Q: What does ωB97M-V//ωB97X-D3(BJ) give for the gas-phase dissociation W(CO)4(SMe2)⁺ → W(CO)4⁺ + Me2S (remark: not checked against measurements; far from the other functionals)?
A: The dissociation energy at 0 K is 2.57 eV.

Q: What does r²SCAN give for a free-standing [100] nanowire (d = 1.08 nm) of cobalt monosilicide (P213, No. 198) (38 atoms/cell, cell formula Co19Si19) (remark: not checked against measurements; magnetic here, unlike the bulk, perhaps spuriously)?
A: The excess energy over the bulk crystal (0 K) is 0.561 eV/atom and the excess energy per nominal surface area (0 K) is 2.30 J/m².